- hexagonal Ru$_2$Sc$_3$ [P6$_3$/m]: DFT-PBE elastic modulus C$_{44}$ 29.76 GPa, Hill-averaged Poisson ratio 0.364, longitudinal wave velocity of the polycrystalline aggregate 5.069 km s⁻¹, v$_t$ (polycrystal) 2.344 km s⁻¹, Debye temperature (elastic) 289.9 K
- tetragonal PtPdCo [I4mm]: EAM (force field) elastic modulus C$_{44}$ 97.34 GPa